{"compound": "PtNi2CuAl4(110) surface", "space_group": "P4mm", "system": "thickness t = 6.2 Å", "method": "DFT (r2SCAN)", "work function Φ [eV]": 4.82}
{"compound": "TaTe4", "space_group": "C2/c", "system": "In substituting for Ta, 1 in 6", "method": "PET-OMat-S (machine-learned potential)", "energy of substitution [eV]": 1.92}
{"compound": "ScIn3Ga2N6", "space_group": "P3m1", "system": "neutral vacancy on the nitrogen sublattice (V_{N}) (site 3 of 6), 36-atom host supercell", "method": "DFT (r2SCAN)", "remark": "doubtful: the moment doesn't fit the electron count, so bands are partly filled on this k-mesh", "total spin moment ms of the cell [μ_B]": 0.875, "largest single-site spin moment (m_max) [μ_B]": 0.076}
{"compound": "HfTe2", "space_group": "P63mc", "method": "rVV10", "remark": "doubtful", "density of states within about 0.4 eV of the Fermi energy [states/eV per atom]": 0.239}
{"compound": "FeNb2S6", "space_group": "Cm", "method": "rVV10", "remark": "doubtful", "hole effective mass mh* harmonically averaged over directions [m_0]": 2.142}
{"compound": "LaAlGe", "space_group": "P63/mmc", "system": "strontium on the lanthanum site (Sr_{La}) (site 1 of 2), 1 out of 12", "method": "vdW-DF3-opt2", "energy of substitution [eV]": 0.61}
{"compound": "MnCo4Ge6(001) surface", "space_group": "I-42m", "system": "thickness t = 4.3 Å", "method": "DFT (PBEsol)", "density of states within about 0.2 eV of the Fermi energy [states/eV per atom]": 0.817, "degree of spin polarisation around EF [%]": 31.28, "largest single-site spin moment (m_max) [μ_B]": 4.135}
{"compound": "YMnGeO5", "space_group": "P-1", "system": "neutral vacancy on the manganese sublattice (V_{Mn}) (site 1 of 2), 32-atom host supercell", "method": "r2SCAN+rVV10", "total spin moment ms of the cell [μ_B]": 3, "largest single-site spin moment (m_max) [μ_B]": 2.521}
{"compound": "CaMnCl4", "space_group": "P2/m", "method": "DFT (r2SCAN)", "remark": "doubtful: it includes the strain energy of another functional's geometry", "E_form [eV per atom]": -2.16}
{"compound": "body-centered cubic Mo", "method": "PBEsol+DMFT", "maximum PM-phase persistent d-shell moment [μ_B]": 0.066, "largest instantaneous d-shell magnetic moment [μ_B]": 1.749, "QP mass enhancement": 1.102}
{"compound": "Mg2InBi", "space_group": "Pmmn", "method": "DFT (r2SCAN)", "remark": "doubtful: the cells may differ in a second way, such as a distortion that only some of them made, so their differences needn't come from the stated change", "cell parameter a [angstrom]": 5.306, "lattice parameter b [angstrom]": 7.152, "c-axis length [angstrom]": 5.302}
{"compound": "Ba5Sr2Au2(11-20) surface", "space_group": "P-3m1", "system": "thickness t = 8.9 Å", "method": "DFT (PBEsol)", "E_surf [J m⁻²]": 0.43}
{"compound": "Pt4Ni3Cu9", "space_group": "Amm2", "system": "neutral Ni vacancy (next to 7 Cu, 1 Ni and 4 Pt), 32-atom cell", "method": "DFT (PBEsol)", "density of states within about 0.4 eV of the Fermi energy [states/eV per atom]": 0.938, "total spin moment ms of the cell [μ_B]": 0.000, "largest single-site spin moment (m_max) [μ_B]": 0.000}
{"compound": "Hf2ZrC2N", "space_group": "P3m1", "method": "MACE-MPA-0 (machine-learned potential)", "lowest Γ-point phonon frequency excluding acoustic modes (imaginary reported as negative) [1/cm]": 100.8}
{"compound": "Ga2Te3Se2", "space_group": "C2/m", "method": "rVV10", "E_form [eV per atom]": -0.27}
{"compound": "Pd5Cu5B2", "space_group": "F-43m", "system": "gallium on the boron site (Ga_{B}), 1 out of 4", "method": "hybrid DFT (HSE06)", "remark": "doubtful: it includes the strain energy of another functional's geometry", "energy of substitution [eV]": -0.32}
{"compound": "MgMnPd6(100) surface", "space_group": "I4mm", "system": "thickness t = 9.7 Å", "method": "DFT (r2SCAN)", "remark": "doubtful: it includes the strain energy of another functional's geometry", "E_surf [J m⁻²]": 1.63}
{"compound": "In6AlP7", "space_group": "R3m", "system": "neutral vacancy on the phosphorus sublattice (V_{P}) (site 5 of 7), 42-atom host supercell", "method": "B3LYP", "remark": "doubtful: the run may have ended in a false, metastable or unconverged electronic or spin state", "calculated widest gap in the density of states around EF [eV]": 0.476, "calculated energy separation between the highest filled and lowest empty states [eV]": 0.000, "total spin moment ms of the cell [μ_B]": 0.500, "largest single-site spin moment (m_max) [μ_B]": 0.094}
{"compound": "Cu2ZnSiS2Se2", "space_group": "C2", "method": "DFT (PBEsol)", "Hill shear modulus [GPa]": 33.54, "VRH Young's modulus [GPa]": 88.60, "Poisson's ratio νH in the Hill approximation": 0.321}
{"compound": "LiCu3TiTe4", "space_group": "P-43m", "method": "DFT (r2SCAN)", "median photon energy hν for optical transitions [eV]": 3.651}
{"compound": "SrHfO3", "space_group": "Cmcm", "method": "SOGGA", "calculated widest gap in the density of states around EF [eV]": 3.884, "calculated energy separation between the highest filled and lowest empty states [eV]": 3.884, "lab value": "SrHfO3 (cubic perovskite, Pm-3m): band gap 6.1 eV"}
{"compound": "Bi5SbTe8S", "space_group": "Cm", "method": "r2SCAN+D3(BJ)", "electron band mass [m_0]": 0.16}
{"compound": "In2Al5Sb7", "space_group": "Imm2", "system": "neutral Al vacancy (site 2 of 3), 28-atom cell, from the pure elements", "method": "rMS-RPBEl", "remark": "doubtful: it includes the strain energy of another functional's geometry", "defect formation energy [eV]": 2.39}
{"compound": "RhPt4", "system": "(110) film, about 9 Å thick ({210} on the underlying cubic axes), with Ni for the outermost Pt", "method": "HLE17", "density of states within about 0.2 eV of the Fermi energy [states/eV per atom]": 1.019, "degree of spin polarisation around EF [%]": -59.07, "largest single-site spin moment (m_max) [μ_B]": 1.222}